First-principles data

We ran r2SCAN+rVV10 with HSE06 band edges on Fddd TiGe2(111) on a Fm-3m MgO(100) substrate (remark: this method failed a lab check: a barrier's change between two metals on one substrate) and found that its electron barrier is 4.36 eV and its hole barrier is 2.33 eV. When I4/mmm HfH2(101) on a F-43m BeS(110) substrate is calculated with r2SCAN+rVV10 with HSE06 band edges (remark: this method failed a lab check: a barrier's change between two metals on one substrate), the electron barrier is 1.39 eV and the hole barrier is 2.69 eV.